First-principles data

Calculations on the initial uptake of MoO2Cl2 after the inhibitor butylphosphonic acid (100 Pa; a layer with a one-molecule gap in each cell wherever it stays) on clean Cu(111) vs. amorphous HfO₂ with 6.7 OH/nm² (precursor pressure of 10 Pa) with transition-state theory on r2SCAN+rVV10 (no better than guessing on published processes) (remark: this method missed its lab check on sticking probabilities; first steps on ideal surfaces, not a film's selectivity; one patch of a glass that a learned potential made; the limits are for a further step that takes 1 s or no time; this approach missed its lab check on selectivity; uptake on Cu(111) is rough; uptake on HfO2 is rough) yield a lower limit of log10 of the uptake rate on Cu(111) over that on HfO2 (250 °C) of -8.3, a lower limit of log10 of the uptake rate on Cu(111) over that on HfO2 (400 °C) of -10.2, a lower limit of log10 of the uptake rate on Cu(111) over that on HfO2 (550 °C) of -10.9, a upper limit of log10 of the uptake rate on Cu(111) over that on HfO2 (250 °C) of -2.1, a upper limit of log10 of the uptake rate on Cu(111) over that on HfO2 (400 °C) of -1.5 and a upper limit of log10 of the uptake rate on Cu(111) over that on HfO2 (550 °C) of -1.1.